Computed values

Within DFT (r2SCAN), MnPdTe (Pnma) is found to have a min(E_non-FM) − E_FM of -94 meV per magnetic atom.
Within r2SCAN+U, copper(II) molybdate (C2/c, no. 15) (remark: the magnetic order is undecided) is found to have a min(E_non-FM) − E_FM of 0.0 meV per magnetic atom.
ZnNi2SeO6 (R-3) was studied in r2SCAN+U, where its min(E_non-FM) − E_FM equals -3 meV per magnetic atom.
Within r2SCAN+U, NbCo2Bi3O9 (P21/c, no. 14) is found to have a min(E_non-FM) − E_FM of -29 meV per magnetic atom.
Fe7Ti6 (I4/mmm, no. 139) was studied in DFT (r2SCAN) (remark: the magnetic order is undecided), where its min(E_non-FM) − E_FM equals 0.0 meV per magnetic atom.
Within r2SCAN+U, V2Ti5O13 (P-1, no. 2) is found to have a min(E_non-FM) − E_FM of -3 meV per magnetic atom.
Within r2SCAN+U, Pd4NiO5 (Ama2, no. 40) is found to have a min(E_non-FM) − E_FM of -5 meV per magnetic atom.